Ag2CdSiSe4 in I-4, no. 82 was studied in ensemble Monte Carlo (on r²SCAN's valleys corrected by HSE06) (remark: with imaginary phonons left out), where its electron velocity roll-off from the peak field Ep to 2E_p equals 32 %, its electron vd,max equals 1.608 10⁷ cm/s, its applied field needed to bring electrons to 90% of their highest drift velocity equals 20 kV/cm, its MC-simulated electron mobility μn along the applied field equals 820 cm2/V·s, its field Ep at the maximum of the electron velocity-field characteristic equals 27 kV/cm and its mean electron energy ⟨E⟩ (F = 100 kV/cm) equals 0.903 eV.
Within ensemble Monte Carlo (on r²SCAN's valleys corrected by HSE06), CuZnGaSe3 in Cm, no. 8 is found to have an electron velocity roll-off from the peak field Ep to 2E_p of 24 %, an electron vd,max of 1.76 10⁷ cm/s, an applied field needed to bring electrons to 90% of their highest drift velocity of 11 kV/cm, a MC-simulated electron mobility μn along the applied field of 1900 cm2/V·s, a field Ep at the maximum of the electron velocity-field characteristic of 15 kV/cm and a mean electron energy ⟨E⟩ (F = 100 kV/cm) of 0.918 eV.
Zn2P2S6 in C2/m, no. 12 was studied in ensemble Monte Carlo (on r²SCAN's valleys corrected by HSE06), where its electron velocity roll-off from the peak field Ep to 2E_p equals 27 %, its electron vd,max equals 1.06 10⁷ cm/s, its applied field needed to bring electrons to 90% of their highest drift velocity equals 79 kV/cm, its MC-simulated electron mobility μn along the applied field equals 150 cm2/V·s, its field Ep at the maximum of the electron velocity-field characteristic equals 110 kV/cm and its mean electron energy ⟨E⟩ (F = 100 kV/cm) equals 0.135 eV.
Rb2SnAs2 in Ibam was studied in ensemble Monte Carlo (on r²SCAN's valleys corrected by HSE06), where its electron velocity roll-off from the peak field Ep to 2E_p equals 36 %, its electron vd,max equals 0.55 10⁷ cm/s, its applied field needed to bring electrons to 90% of their highest drift velocity equals 19 kV/cm, its MC-simulated electron mobility μn along the applied field equals 300 cm2/V·s, its field Ep at the maximum of the electron velocity-field characteristic equals 26 kV/cm and its mean electron energy ⟨E⟩ (F = 100 kV/cm) equals 0.261 eV.
ilmenite-type ZnGeO3 in R-3 was studied in ensemble Monte Carlo (on r²SCAN's valleys corrected by HSE06), where its electron velocity roll-off from the peak field Ep to 2E_p equals 34 %, its electron vd,max equals 2.65 10⁷ cm/s, its applied field needed to bring electrons to 90% of their highest drift velocity equals 330 kV/cm, its MC-simulated electron mobility μn along the applied field equals 240 cm2/V·s, its field Ep at the maximum of the electron velocity-field characteristic equals 440 kV/cm and its mean electron energy ⟨E⟩ (F = 300 kV/cm) equals 0.183 eV.
Mg2GeO4 in Fd-3m, no. 227 was studied in ensemble Monte Carlo (on r²SCAN's valleys corrected by HSE06), where its electron velocity roll-off from the peak field Ep to 2E_p equals 24 %, its electron vd,max equals 2.38 10⁷ cm/s, its applied field needed to bring electrons to 90% of their highest drift velocity equals 540 kV/cm, its MC-simulated electron mobility μn along the applied field equals 290 cm2/V·s, its field Ep at the maximum of the electron velocity-field characteristic equals 780 kV/cm and its mean electron energy ⟨E⟩ (F = 300 kV/cm) equals 0.088 eV.
Within ensemble Monte Carlo (on r²SCAN's valleys corrected by HSE06), chalcopyrite CuBSe2 is found to have an electron velocity roll-off from the peak field Ep to 2E_p of 14 %, an electron vd,max of 1.22 10⁷ cm/s, an applied field needed to bring electrons to 90% of their highest drift velocity of 23 kV/cm, a MC-simulated electron mobility μn along the applied field of 840 cm2/V·s, a mean electron energy ⟨E⟩ (F = 100 kV/cm) of 0.327 eV and an electron ⟨v⟩ over the first 50 nm travelled at F = 100 kV/cm of 1.69 10⁷ cm/s.
GaGeS3 in P-31m, no. 162 was studied in ensemble Monte Carlo (on r²SCAN's valleys corrected by HSE06), where its electron velocity roll-off from the peak field Ep to 2E_p equals 34 %, its electron vd,max equals 1.38 10⁷ cm/s, its applied field needed to bring electrons to 90% of their highest drift velocity equals 44 kV/cm, its MC-simulated electron mobility μn along the applied field equals 380 cm2/V·s, its field Ep at the maximum of the electron velocity-field characteristic equals 59 kV/cm and its mean electron energy ⟨E⟩ (F = 100 kV/cm) equals 0.380 eV.
Cu2BeGeS4 in I-42m, no. 121 was studied in ensemble Monte Carlo (on r²SCAN's valleys corrected by HSE06), where its electron velocity roll-off from the peak field Ep to 2E_p equals 5 %, its electron vd,max equals 0.939 10⁷ cm/s, its applied field needed to bring electrons to 90% of their highest drift velocity equals 93 kV/cm, its MC-simulated electron mobility μn along the applied field equals 240 cm2/V·s, its mean electron energy ⟨E⟩ (F = 100 kV/cm) equals 0.083 eV and its electron ⟨v⟩ over the first 50 nm travelled at F = 100 kV/cm equals 0.86 10⁷ cm/s.
Within ensemble Monte Carlo (on r²SCAN's valleys corrected by HSE06), AgMg2GaS4 in I-42m, no. 121 is found to have an electron velocity roll-off from the peak field Ep to 2E_p of 34 %, an electron vd,max of 1.81 10⁷ cm/s, an applied field needed to bring electrons to 90% of their highest drift velocity of 79 kV/cm, a MC-simulated electron mobility μn along the applied field of 380 cm2/V·s, a field Ep at the maximum of the electron velocity-field characteristic of 110 kV/cm and a mean electron energy ⟨E⟩ (F = 100 kV/cm) of 0.263 eV.
BeCdGe2As4 in I-4 was studied in ensemble Monte Carlo (on r²SCAN's valleys corrected by HSE06), where its electron velocity roll-off from the peak field Ep to 2E_p equals 13 %, its electron vd,max equals 0.994 10⁷ cm/s, its applied field needed to bring electrons to 90% of their highest drift velocity equals 12 kV/cm, its MC-simulated electron mobility μn along the applied field equals 1400 cm2/V·s, its mean electron energy ⟨E⟩ (F = 100 kV/cm) equals 0.422 eV and its electron ⟨v⟩ over the first 50 nm travelled at F = 100 kV/cm equals 1.77 10⁷ cm/s.
Within ensemble Monte Carlo (on r²SCAN's valleys corrected by HSE06), Zn2SnS4 in I-42m, no. 121 is found to have an electron velocity roll-off from the peak field Ep to 2E_p of 26 %, an electron vd,max of 1.29 10⁷ cm/s, an applied field needed to bring electrons to 90% of their highest drift velocity of 68 kV/cm, a MC-simulated electron mobility μn along the applied field of 280 cm2/V·s, a field Ep at the maximum of the electron velocity-field characteristic of 99 kV/cm and a mean electron energy ⟨E⟩ (F = 20 kV/cm) of 0.047 eV.
Within ensemble Monte Carlo (on r²SCAN's valleys corrected by HSE06), SnSbO2Cl in I4mm, no. 107 is found to have an electron velocity roll-off from the peak field Ep to 2E_p of 27 %, an electron vd,max of 1.55 10⁷ cm/s, an applied field needed to bring electrons to 90% of their highest drift velocity of 220 kV/cm, a MC-simulated electron mobility μn along the applied field of 120 cm2/V·s, a field Ep at the maximum of the electron velocity-field characteristic of 310 kV/cm and a mean electron energy ⟨E⟩ (F = 100 kV/cm) of 0.055 eV.
Within ensemble Monte Carlo (on r²SCAN's valleys corrected by HSE06), YInSe3 in R3m is found to have an electron velocity roll-off from the peak field Ep to 2E_p of 27 %, an electron vd,max of 1.21 10⁷ cm/s, an applied field needed to bring electrons to 90% of their highest drift velocity of 39 kV/cm, a MC-simulated electron mobility μn along the applied field of 350 cm2/V·s, a field Ep at the maximum of the electron velocity-field characteristic of 55 kV/cm and a mean electron energy ⟨E⟩ (F = 100 kV/cm) of 0.535 eV.
CdZn3S4 in P-43m, no. 215 was studied in ensemble Monte Carlo (on r²SCAN's valleys corrected by HSE06), where its electron velocity roll-off from the peak field Ep to 2E_p equals 34 %, its electron vd,max equals 1.91 10⁷ cm/s, its applied field needed to bring electrons to 90% of their highest drift velocity equals 55 kV/cm, its MC-simulated electron mobility μn along the applied field equals 490 cm2/V·s, its field Ep at the maximum of the electron velocity-field characteristic equals 70 kV/cm and its mean electron energy ⟨E⟩ (F = 100 kV/cm) equals 0.902 eV.
cubic BAs was studied in ensemble Monte Carlo (on r²SCAN's valleys corrected by HSE06) (remark: with couplings borrowed from higher states), where its electron velocity roll-off from the peak field Ep to 2E_p equals 4 %, its electron vd,max equals 1.03 10⁷ cm/s, its applied field needed to bring electrons to 90% of their highest drift velocity equals 33 kV/cm, its MC-simulated electron mobility μn along the applied field equals 1000 cm2/V·s, its mean electron energy ⟨E⟩ (F = 100 kV/cm) equals 0.318 eV and its electron ⟨v⟩ over the first 50 nm travelled at F = 100 kV/cm equals 1.45 10⁷ cm/s.